Formula & Space group & Case & Theory & Surface energy [J/m²] \\
\hline
anti-CdI2-type tantalum hemicarbide(01-11) slab & - & - & PBE & 2.52 \\
NiAs-type platinum monobismuthide(11-20) slab & - & - & PBE & 0.61 \\
La3ThN4(01-18) slab & R-3m & - & PBE & 0.69 \\
In3SnBr5(001) slab & P-1 & - & r²SCAN+rVV10 & 0.16 \\
AcPt2Pb2(100) slab & P4/nmm & - & r2SCAN & 0.63 \\
altaite (lead telluride) & - & (311)-oriented surface & r2SCAN & 0.30 \\
lead diselenide(001) slab & I4/mcm & - & r²SCAN+rVV10 & 0.45 \\
TaGa4 & Im-3m & (110) surface, another cut & r2SCAN & 0.98 \\
HfRuP(11-21) slab & P-62m & - & r2SCAN & 1.75 \\
LaAlF6(10-10) slab & R-3 & - & r²SCAN+rVV10 & 0.76 \\
Mo5SiSb2(100) slab & I4/mcm & - & r2SCAN & 1.34 \\
PrPdP(0001) slab & P6_3/mmc & - & r2SCAN & 1.47 \\
BaSrCu4(10-12) slab & P6/mmm & - & r2SCAN & 0.64 \\
Tm2AlSi2(112) slab & Immm & - & r2SCAN & 1.36 \\
cubic perovskite SrTaO3(210) slab & Pm-3m & - & r2SCAN & 1.31 \\
ringwoodite (magnesium orthosilicate) & - & (100)-oriented surface, another cut & r2SCAN & 1.61 \\
CsCuNiSe2(001) slab & I-4m2 & another cut & PBE & 0.49 \\
antiperovskite La3AlN & Pm-3m & (211) surface & r²SCAN+rVV10 & 1.18 \\
CaO2 & C2/c & (10-1) surface & r²SCAN+rVV10 & 0.69 \\
CsAc2Te3(0001) slab & P-3m1 & - & r2SCAN & 0.32 \\
ThV2Si2(101) slab & I4/mmm & - & r2SCAN & 2.12 \\
half-Heusler MgPdSb & F-43m & (331) surface & r²SCAN+rVV10 & 1.14 \\
BaNiSn2(130) slab & Cmcm & no spin & r2SCAN & 0.74 \\
BaAg(101) slab & Pnma & - & r2SCAN & 0.45 \\
CsAu4Sn3(102) slab & P4/mmm & - & PBE & 0.22 \\
K2SnO3 & Pnma & (010) surface & r2SCAN & 0.47 \\
RaNiSi(100) slab & Pnma & no spin & r2SCAN & 0.72 \\
CsTi2S4(10-11) slab & R-3m & - & PBE & 0.24 \\
Co4P6N12S & I-43m & (110) surface & r2SCAN & 1.85 \\
Ni2CuSb & Fm-3m & (110) surface, no spin & r2SCAN & 1.08 \\
BaSr2Pt3(010) slab & Cmcm & - & r²SCAN+rVV10 & 0.69 \\
RbAu4Sn5(0001) slab & P6_3/mmc & another cut & r2SCAN & 0.48 \\